Ba2 Mg1 Se6 W1 (space group Fm-3m) by PET-MAD-S 1.6 (machine-learned potential) -> vL (polycrystal) 3.911 km/s, isotropic aggregate VS 2.045 km/s, θD from elastic constants 228.3 K
half-Heusler HfPtGe by MACE-MPA-0 (machine-learned potential) -> vL (polycrystal) 4.301 km/s, isotropic aggregate VS 2.038 km/s, θD from elastic constants 253.4 K
V2 W1 (space group Fd-3m) by MACE-MPA-0 (machine-learned potential) -> vL (polycrystal) 5.666 km/s, isotropic aggregate VS 3.023 km/s, θD from elastic constants 413.7 K
BeTe (space group F-43m) by PET-OMAD-S (machine-learned potential) -> vL (polycrystal) 4.624 km/s, isotropic aggregate VS 2.740 km/s, θD from elastic constants 321.9 K